First-principles data

| Crystal | Space group | Method | Largest spin polarisation along any direction of a current that phonons alone scatter [%] | Size of the mean spin polarisation of a current that phonons alone scatter [%] | Phonon-limited resistivity at 300 K along the best direction [μΩ cm] |
|---|---|---|---|---|---|
| MnNi7As2 | I4/mmm | GGA-PBEsol | 0.00 | 0.00 | 28.80 |